We ran PBE on InAlPAs in No. 25 (biaxial ε<sub>∥</sub> = +1.5%, (001) plane) and found that its longest distance from As to its first shell of neighbours is 2.640 Å and its strain normal to the (001) plane is -1.562 %.
When In7GaAs6Sb2 in Pm (+0.8% biaxial strain in the (100) plane) is calculated with PBEsol, the longest distance from As to its first shell of neighbours is 2.684 Å and the strain normal to the (100) plane is -0.595 %.
We ran PBEsol on Pb2AsTaO6 in Amm2 and found that its longest distance from As to its first shell of neighbours is 1.794 Å.
When In4NPAs2 in Cm (+2.4% biaxial strain in the (001) plane) is calculated with PBEsol, the longest distance from As to its first shell of neighbours is 2.685 Å and the strain normal to the (001) plane is -2.621 %.
We ran PBE on GaAl<sub>2</sub>As<sub>2</sub>P in No. 8 (uniaxial [100] strain of +2.4%) and found that its longest distance from As to its first shell of neighbours is 2.522 Å and its mean transverse strain is -0.461 %.
When ordered NbAs<sub>0.5</sub>P<sub>0.5</sub> in No. 44 is calculated with PBE, the longest distance from As to its first shell of neighbours is 2.629 Å.
We ran r2SCAN on In<sub>3</sub>P<sub>2</sub>As in No. 25 (biaxial ε<sub>∥</sub> = -1%, (001) plane) and found that its longest distance from As to its first shell of neighbours is 2.624 Å and its strain normal to the (001) plane is 1.070 %.
We ran PBEsol on Al<sub>4</sub>PAsSb<sub>2</sub> in No. 8 (biaxial ε<sub>∥</sub> = -1%, (100) plane) and found that its longest distance from As to its first shell of neighbours is 2.525 Å and its strain normal to the (100) plane is 0.554 %.
When Cu<sub>3</sub>TaAs<sub>2</sub>I<sub>2</sub> in No. 35 (P = 1.5 GPa) is calculated with PBEsol, the longest distance from As to its first shell of neighbours is 2.468 Å and the change in volume is -4.302 %.
When ordered GaAs<sub>0.5</sub>Sb<sub>0.5</sub> in No. 25 (biaxial ε<sub>∥</sub> = +1.2%, (100) plane) is calculated with PBE, the longest distance from As to its first shell of neighbours is 2.562 Å and the strain normal to the (100) plane is -0.588 %.
When ordered TaAs<sub>0.5</sub>P<sub>0.5</sub> in No. 44 is calculated with PBE, the longest distance from As to its first shell of neighbours is 2.625 Å.
When TaNbAsP in No. 25 (biaxial ε<sub>∥</sub> = -1.5%, (001) plane) is calculated with r2SCAN, the longest distance from As to its first shell of neighbours is 2.609 Å and the strain normal to the (001) plane is 1.450 %.